{"formula": "a-InGaZnO4", "case": "Ga atom (bonded to 4 O; 3.27 Å from the defect) at interstitial H (charge -1; as a hydroxyl; nearest metals Zn at 2.4 Å, In at 2.6 Å, In at 2.6 Å, Zn at 2.8 Å and In at 3.2 Å)", "xc": "HSE06 on r2SCAN geometries", "remark": "such values missed their lab check; a learned potential made the glass; it may ionize in a larger cell; metals trap two of the electrons, and in HSE06 such forms are almost never as stable as charge +1; includes a lasting rearrangement of the glass", "⁷¹Ga quadrupole coupling constant (C_Q) [MHz]": 15.8}